DFT results

[MACE-MPA-0 (machine-learned potential)] TaMoN2 (Pmma) (remark: without LO-TO splitting): highest zone-center phonon frequency = 570 cm-1
[DFT (LDA)] In2S2Se (R-3m) (remark: without LO-TO splitting): highest zone-center phonon frequency = 277 cm-1
[PET-OMat-S (machine-learned potential)] ε-TaN (P-62m), +1.6% (0001) biaxial strain, out-of-plane dimension fixed (remark: without LO-TO splitting): highest zone-center phonon frequency = 615 cm-1
[DFT (r2SCAN)] Ga5AlN5As (P3m1) (remark: without LO-TO splitting): highest zone-center phonon frequency = 749 cm-1
[DFT (r2SCAN)] AuHg2InTe4 (I-42m) (remark: without LO-TO splitting): highest zone-center phonon frequency = 160 cm-1
[DFT (PBEsol)] PbMnF6 (R-3), at the lattice parameters of PbReF6 (remark: without LO-TO splitting): highest zone-center phonon frequency = 585 cm-1
[DFT (r2SCAN)] ordered Hg0.8Zn0.2S (R3m) (remark: without LO-TO splitting): highest zone-center phonon frequency = 319 cm-1
[DFT (PBEsol)] Sc4Sb3Se (Pmm2) (remark: without LO-TO splitting): highest zone-center phonon frequency = 285 cm-1